Task: estimate the mBJ result for SnCdLi2Te2Se2 [Fmm2, orthorhombic].
Answer: conduction-band effective mass 0.35 mₑ

Task: estimate the HSE03 result for Zr3CaSr2N6 [C2/m, monoclinic] (remark: doubtful).
Answer: conduction-band effective mass 0.30 mₑ

Q: What does r²SCAN+D3(BJ)-ATM give for NbCs2O3F [I4mm, tetragonal]?
A: The conduction-band effective mass is 0.48 mₑ.

Q: What does r²SCAN give for Sr2Se3S3 [P1, triclinic]?
A: The conduction-band effective mass is 0.57 mₑ.

Q: What does r²SCAN give for ZnIn2SeS3 [Cm]?
A: The conduction-band effective mass is 0.19 mₑ.

Task: estimate the N12 result for W2TiO8 [P-3m1, trigonal].
Answer: conduction-band effective mass 0.93 mₑ

Task: estimate the TM result for Sb2S2Te [R3m, rhombohedral].
Answer: conduction-band effective mass 0.40 mₑ

Q: What does r²SCAN+D4 give for InAlGa2Sb4 [Amm2] (remark: doubtful)?
A: The conduction-band effective mass is 0.05 mₑ.

Q: What does r²SCAN give for Mg2Hg2STe2Se [Amm2, orthorhombic]?
A: The conduction-band effective mass is 0.11 mₑ.

Task: estimate the r²SCAN+D3(BJ) result for Al2Zn2Se5 [P-3m1, trigonal].
Answer: conduction-band effective mass 0.30 mₑ

Task: estimate the GGA-PBEsol result for KMgSbCl6 [P312].
Answer: conduction-band effective mass 1.22 mₑ

Q: What does r²SCAN give for MgAgLiSiSe3Te [P1, triclinic]?
A: The conduction-band effective mass is 0.24 mₑ.

Task: estimate the r²SCAN result for Ca8N2Sb2TeSe [Amm2].
Answer: conduction-band effective mass 0.33 mₑ

Q: What does GGA-PBEsol give for HgYO6I [P312, trigonal]?
A: The conduction-band effective mass is 0.43 mₑ.

Q: What does r²SCAN give for Ca2BrF3 [Pn-3m, cubic]?
A: The conduction-band effective mass is 0.54 mₑ.

Task: estimate the HLE16 result for Au2AgCsSe2 [C2/m, monoclinic].
Answer: conduction-band effective mass 0.95 mₑ

Task: estimate the r²SCAN result for AgGaGeS4 [I-4].
Answer: conduction-band effective mass 0.30 mₑ

Q: What does r²SCAN give for Rh4As4SeS3 [R3, rhombohedral]?
A: The conduction-band effective mass is 0.52 mₑ.

Q: What does HISS+SOC give for Cd2Si2PSb3 [C2, monoclinic]?
A: The conduction-band effective mass is 0.17 mₑ.

Q: What does GGA-PBEsol give for Zn2CdCs2O4 [C2/m, monoclinic]?
A: The conduction-band effective mass is 0.32 mₑ.

Q: What does LDA give for Al2Ga2InAs5 [Imm2, orthorhombic]?
A: The conduction-band effective mass is 0.04 mₑ.

Task: estimate the LDA result for PbGaO3 [P-31m, trigonal].
Answer: conduction-band effective mass 0.13 mₑ

Q: What does MS2 give for ZnHgS2 [P3m1, trigonal]?
A: The conduction-band effective mass is 0.09 mₑ.

Q: What does r²SCAN give for In2CaS3O [Cm, monoclinic]?
A: The conduction-band effective mass is 0.29 mₑ.

Task: estimate the AK13 result for Mg3PbSe2Te2 [Amm2, orthorhombic].
Answer: conduction-band effective mass 0.99 mₑ

Q: What does GGA-PBEsol give for Zn3Mg2STe4 [R3m, rhombohedral]?
A: The conduction-band effective mass is 0.16 mₑ.

Task: estimate the GGA-PBEsol result for Mg6SSe2Te3 [Pm].
Answer: conduction-band effective mass 0.20 mₑ

Task: estimate the GGA-PBEsol result for CaSr2SbBrCl2 [P4/mmm, tetragonal].
Answer: conduction-band effective mass 0.38 mₑ

Q: What does PBEsol+D3(BJ) give for GaLiS2 [P-4m2, tetragonal]?
A: The conduction-band effective mass is 0.24 mₑ.

Task: estimate the mBJ result for Al2VAsO8 [F-43m].
Answer: conduction-band effective mass 5.77 mₑ

Task: estimate the r²SCAN result for SnHgCuNaS4 [I-4, tetragonal].
Answer: conduction-band effective mass 0.12 mₑ

Task: estimate the PBEsol+D3 result for Al2In3P5 [I-4m2, tetragonal].
Answer: conduction-band effective mass 0.17 mₑ